Task: estimate the LDA result for the (010) face of HfCaSi2 in #38 (4.0-Å-thick slab).
Answer: specific surface energy 1.69 J m-2

Q: What does PBE give for the (001) surface of bcc Fe in Im-3m (4.3 Å film)?
A: The mean distance to the closest neighbouring atom is 2.448 Å, the vertical distance between the film's topmost and bottommost nuclei is 2.816 Å and the shortest interatomic distance is 2.448 Å.

Q: What does PBEsol give for the (110) face of AlN in #216 (4.7-Å-thick slab)?
A: The valence band maximum below the vacuum level is 5.23 eV.
When AlN (P63mc) is measured, the ionisation energy is 9.5 eV (air-exposed epitaxial film, unchanged after sputter and anneal, synchrotron ARUPS).

Task: estimate the SCAN result for a neutral Si monovacancy (V_Si) (site 1 of 2) in GeSi5N8 in #82 (28 atoms per supercell, pure elements as reference) (remark: doubtful: it includes the strain energy of another functional's geometry).
Answer: E_form 10.24 eV